Relaxed structures from a DFT study of these cases:
- phenylphosphonic acid adsorbed on methylated amorphous SiO2 (a model of SiOCH), with 2.8 Si-CH3 and 1.4 OH per nm²
- the reaction PhPO3H2 → C6H6O3P* + H* (by O-H scission, opening one of the surface's Si-O bonds; PhPO3H2 = phenylphosphonic acid) on methylated amorphous SiO2 (a model of SiOCH), with 2.8 Si-CH3 and 1.4 OH per nm²
- the reaction OH* + PhPO3H2 → C6H6O3P* + H2O (PhPO3H2 = phenylphosphonic acid) on methylated amorphous SiO2 (a model of SiOCH), with 2.8 Si-CH3 and 1.4 OH per nm²

They can include metastable forms and reference structures, such as a clean host or a free molecule. Learned potentials proposed many of the starting structures, and made any amorphous part.

A slab (C4H20O56Si29), relaxed in r2SCAN+rVV10 with the first 34 atoms held:
109
Lattice="12.0481 0 0 -0.1842 12.0409 0 0 0 32.5" pbc="T T F"
H 6.495 8.504 6
H 1.397 2.37 6.221
H 5.891 4.253 6.189
H 11.44 11.547 6.236
O 0.269 11.591 6.618
O 0.771 2.226 6.933
O 8.161 3.645 7.092
H 10.633 4.226 7.212
Si 6.606 3.958 7.436
Si 6.571 8.685 7.449
Si 0.771 0.764 7.654
O 7.192 10.182 7.744
H 2.94 4.14 7.884
Si 9.444 3.98 8.027
O 5.941 2.668 8.148
O 7.549 7.546 8.092
O 5.076 8.57 8.086
O 2.237 0.405 8.21
O 6.488 5.182 8.481
O 9.145 0.083 8.704
O 11.695 0.874 8.784
O 9.067 5.368 8.81
O 3.884 10.753 8.875
O 9.703 2.679 8.951
Si 7.654 6.183 8.968
Si 7.948 10.878 9.001
Si 3.326 0.06 9.347
Si 10.2 1.178 9.301
Si 4.285 9.267 9.312
O 8.806 9.659 9.647
O 2.968 8.441 9.835
O 6.863 11.426 10.101
O 5.329 9.28 10.562
O 2.308 11.819 10.685
Si 3.015 4.298 9.331
O 3.012 5.893 9.468
O 4.473 1.163 9.661
Si 5.366 2.514 9.669
O 4.384 3.745 9.99
O 1.802 3.599 10.151
O 7.305 6.463 10.516
Si 2.85 7.024 10.58
O 6.536 2.625 10.808
O 10.321 1.086 10.904
Si 9.205 9.481 11.212
O 1.408 6.794 11.288
O 11.726 3.258 11.542
O 10.684 10.024 11.478
O 4.136 7.032 11.581
Si 1.298 3.314 11.667
O 9.019 7.967 11.719
Si 7.093 11.465 11.714
Si 10.465 2.333 11.926
O 9.038 3.155 11.87
Si 4.968 8.402 11.918
Si 7.576 2.412 12.036
Si 7.674 7.092 11.951
Si 2.006 0.293 12.134
O 7.929 0.846 12.071
O 8.181 10.353 12.096
O 1.966 1.928 12.214
O 0.314 11.831 12.333
O 6.409 7.965 12.516
O 1.681 4.575 12.644
O 5.863 11.257 12.741
Si 1.155 6.124 12.75
Si 11.436 10.603 12.784
O 3.975 9.246 12.869
O 8.003 5.961 13.033
O 11.691 6.132 13.347
O 0.272 9.353 13.292
O 2.737 11.614 13.26
O 10.755 1.818 13.417
O 7.07 2.764 13.537
H 9.209 3.882 13.75
O 1.926 7.169 13.744
O 10.395 11.237 13.875
Si 3.352 10.278 13.96
Si 1.133 8.478 14.353
Si 5.964 11.24 14.406
Si 10.317 0.688 14.492
O 9.167 4.276 14.632
Si 8.497 5.77 14.574
H 7.072 9.113 14.702
H 8.28 10.391 14.742
O 6.227 0.723 14.92
O 8.781 1.032 14.852
Si 7.37 1.868 14.905
Si 11.298 6.481 14.927
O 2.265 9.494 14.883
O 4.531 10.71 14.949
O 9.707 6.804 14.959
C 7.272 10.127 15.053
H 6.227 5.454 15.424
O 0.058 7.847 15.385
H 11.493 4.15 15.641
C 7.09 6.05 15.72
H 6.801 7.102 15.681
O 11.254 0.756 15.811
C 11.835 5.108 16.031
H 0.878 5.093 16.102
H 7.228 10.127 16.145
H 11.17 1.522 16.381
C 7.208 2.772 16.492
H 6.276 3.337 16.535
H 8.039 3.441 16.692
H 7.341 5.815 16.754
H 11.439 5.239 17.041
H 7.166 2.015 17.279

A slab (C10H27O59PSi29), relaxed in r2SCAN+rVV10 with the first 34 atoms held:
126
Lattice="12.0481 0 0 -0.1842 12.0409 0 0 0 32.5" pbc="T T F"
H 6.495 8.504 6
H 1.397 2.37 6.221
H 5.891 4.253 6.189
H 11.44 11.547 6.236
O 0.269 11.59 6.618
O 0.771 2.226 6.933
O 8.161 3.645 7.092
H 10.634 4.226 7.212
Si 6.606 3.958 7.436
Si 6.571 8.685 7.449
Si 0.771 0.764 7.654
O 7.192 10.182 7.744
H 2.94 4.14 7.884
Si 9.444 3.98 8.027
O 5.941 2.668 8.148
O 7.549 7.546 8.092
O 5.076 8.57 8.086
O 2.237 0.405 8.21
O 6.488 5.182 8.481
O 9.145 0.083 8.704
O 11.695 0.874 8.784
O 9.067 5.368 8.81
O 3.884 10.753 8.875
O 9.703 2.679 8.951
Si 7.654 6.183 8.968
Si 7.948 10.878 9
Si 3.326 0.06 9.346
Si 10.2 1.178 9.301
Si 4.285 9.267 9.312
O 8.806 9.659 9.647
O 2.968 8.441 9.835
O 6.863 11.426 10.101
O 5.329 9.28 10.562
O 2.308 11.819 10.685
Si 3.02 4.303 9.327
O 3.026 5.896 9.468
O 4.472 1.163 9.663
Si 5.369 2.512 9.672
O 4.38 3.74 9.995
O 1.795 3.608 10.136
O 7.303 6.466 10.514
Si 2.846 7.024 10.581
O 6.528 2.62 10.82
O 10.328 1.09 10.902
Si 9.202 9.483 11.216
O 1.399 6.777 11.276
O 11.727 3.253 11.529
O 10.669 10.05 11.501
Si 1.29 3.329 11.649
O 4.126 7.037 11.593
O 9.021 7.966 11.716
Si 7.102 11.475 11.712
Si 10.455 2.338 11.925
O 9.033 3.168 11.851
Si 4.97 8.402 11.919
O 7.957 0.848 12.049
Si 7.582 2.41 12.041
Si 7.676 7.089 11.951
Si 2.002 0.29 12.131
O 8.161 10.34 12.097
O 2.01 1.946 12.196
O 0.306 11.866 12.329
O 6.409 7.964 12.516
O 1.697 4.574 12.635
Si 1.154 6.125 12.751
Si 11.42 10.643 12.805
O 5.873 11.303 12.751
O 3.993 9.262 12.873
O 7.99 5.956 13.03
O 0.278 9.399 13.299
O 2.746 11.624 13.254
O 10.735 1.852 13.417
O 11.705 6.106 13.37
H 3.239 2.435 13.455
O 7.079 2.728 13.548
O 1.925 7.2 13.711
H 9.264 3.902 13.779
O 10.402 11.287 13.899
Si 3.36 10.288 13.961
O 3.817 2.586 14.225
Si 1.128 8.497 14.345
Si 5.989 11.233 14.409
Si 10.346 0.749 14.545
Si 8.492 5.786 14.575
O 9.138 4.286 14.656
H 3.717 5.047 14.722
H 7.094 9.105 14.676
H 8.299 10.386 14.712
O 8.778 1.005 14.868
Si 7.397 1.871 14.935
Si 11.289 6.485 14.945
O 9.702 6.835 14.912
O 2.278 9.498 14.882
O 4.545 10.723 14.946
O 6.237 0.709 14.99
C 7.297 10.115 15.033
O 1.644 1.878 15.399
O 0.06 7.859 15.372
H 6.24 5.474 15.487
P 3.032 2.347 15.582
C 7.108 6.083 15.74
H 6.807 7.131 15.69
H 0.09 1.266 15.781
H 11.39 4.179 15.799
C 3.475 5.082 15.778
O 11.207 0.962 15.872
H 4.744 1.062 15.913
H 3.728 7.207 15.926
C 11.763 5.154 16.112
H 7.266 10.11 16.126
H 0.801 5.101 16.199
O 3.939 1.35 16.395
C 7.195 2.797 16.503
H 6.28 3.393 16.504
C 3.148 3.905 16.453
C 3.481 6.295 16.457
H 8.041 3.44 16.723
H 7.388 5.871 16.773
H 11.37 5.37 17.108
H 7.103 2.057 17.303
C 2.84 3.952 17.816
C 3.167 6.339 17.809
H 2.587 3.041 18.345
H 3.169 7.286 18.333
C 2.851 5.165 18.488
H 2.608 5.198 19.543
